Compound; Space group; Case; Method; Result
SrIn2O4; Pnma; -; HSE06 hybrid DFT; E_f -2.0 eV/atom
ZrTi2Pt3Si3; P3m1; (0001) plane strained biaxially by +2%; r2SCAN meta-GGA; "lattice parameter a 4.285 Å; lattice parameter c 10.19 Å; calculated density 8.779 g/cc; mean nearest-neighbour distance 2.535 Å; shortest Zr–neighbor distance in the first coordination shell 2.640 Å; longest Zr–neighbour distance in the first coordination sphere 2.657 Å"